- ZrNbMoN3 (space group No. 164): DFT (PBEsol) elastic modulus C33 584.9 GPa, elastic modulus C44 136.5 GPa, Poisson's ratio (Voigt–Reuss–Hill average) 0.283, longitudinal wave velocity of the polycrystalline aggregate 7.954 km/s, polycrystalline transverse sound velocity 4.373 km/s, elastic-constant Debye temperature TD 660.1 K
- ordered MgSi0.5Ge0.5As2 (space group No. 82): WC cell volume per atom 24.4 Å^3/atom
- Fe2BiSbO8 (space group No. 71), under uniaxial strain of +0.8% in the [100] direction: HSE06 hybrid DFT lattice parameter along the a axis 6.345 Å, unit-cell edge length b 6.489 Å, cell length c 6.699 Å, D_calc 6.868 g/cm3, mean distance to the closest neighbouring atom 2.000 Å, longest Fe bond length in the first coordination shell 2.039 Å
- Cd4MgZnSe5Te (space group Cm), -3% biaxial strain in the (001) plane, other dimensions held: PET-OMat-S (machine-learned potential) (remark: without LO-TO splitting) highest Γ-point phonon frequency 310 cm^-1
- Ag2CdGeTe3Se (space group Cm): MACE-MPA-0 (machine-learned potential) cell volume per atom 31.9 Å^3/atom
- SrAgI2Br (space group No. 5), in the unit cell of BaAgI2Br: evGW0@r2SCAN computed minimum direct band gap 4.534 eV
- tristrontium silicate (space group No. 215): WC computed electronic band gap 2.96 eV
- B5N3P2 (space group No. 44): PBEsol+SOC formation energy from the elements -0.59 eV atom⁻¹
- ZnLaPt2Al2 (space group No. 164), in the unit cell of MgLaPt2Al2: SevenNet-l3i5 (machine-learned potential) (remark: without LO-TO splitting) highest Γ-point phonon frequency 252 cm^-1
- YGe2TaO8 (space group No. 82): HSE06 hybrid DFT computed minimum direct band gap 5.238 eV, harmonic average of the effective mass of holes over crystal directions 1.463 m_0
- KLi2P (space group No. 160): DFT (PBEsol) elastic modulus C33 47.55 GPa, elastic modulus C44 2.69 GPa, Poisson's ratio (Voigt–Reuss–Hill average) 0.273
- tetragonal PTO (space group No. 99), under uniaxial strain of -1.2% in the [100] direction: DFT (PBEsol) E_strain 0.567 meV/atom, σ_uniaxial (tensile > 0) -1.272 GPa
- Y4Si3Ge (space group Cm): revTPSS (remark: doubtful: it includes the strain energy of another functional's geometry) formation energy from the elements -0.99 eV atom⁻¹
- HfTi2Au9 (space group P-3m1): r2SCAN meta-GGA formation energy from the elements -0.17 eV atom⁻¹
- TaRh2Al3 (space group P4mm), on the lattice of TaAg2Al3: MS-B86bl (remark: doubtful: a control may not isolate what it is meant to, or may not be quite as described) near-Fermi-level density of states (DOS, window half-width ≈ 0.2 eV) 0.470 states/eV per atom
- Ga2SeS2 (space group No. 8): HSE06 hybrid DFT D_calc 3.650 g/cm3, mean distance to the closest neighbouring atom 2.280 Å, lattice parameter along the a axis 16.70 Å, unit-cell edge length b 3.740 Å, cell length c 9.012 Å, conventional unit cell angle β 114.0 °
- Ti10PbSi (space group No. 12): SevenNet-0 (machine-learned potential) (remark: doubtful: it relaxed to a cell whose proportions differ from the given one's by over 8%) formation energy from the elements -0.21 eV atom⁻¹
- Li2BaTiO4 (space group No. 121): rigid-ion Morse (force field) (remark: without LO-TO splitting) highest Γ-point phonon frequency 739 cm^-1
- ordered Mg0.5Zn0.5GeO3 (space group No. 15): DFT (PBEsol) cell volume per atom 11.1 Å^3/atom
- CoPt8 (space group I4/mmm), at 15 GPa: MEAM (force field) lowest ω_opt(Γ) (< 0 if imaginary) 115.1 cm^-1
- Sr2CoO3 (space group Immm): HSE06 hybrid DFT largest on-site spin moment 0.950 Bohr magnetons
- Y3ZnAl2 (space group No. 123): SG4 cell volume per atom 22.5 Å^3/atom
- Ti2NbV3N6 (space group No. 146): r2SCAN meta-GGA formation energy from the elements -1.32 eV atom⁻¹
- Au3CoNi2O6 (space group No. 12): HSE06 hybrid DFT (remark: not the ground state; doubtful: the cell and its end members may not have kept one structure) excess enthalpy over a mechanical mixture of R-3m AuCoO2 and R-3m AuNiO2 -13.50 meV/atom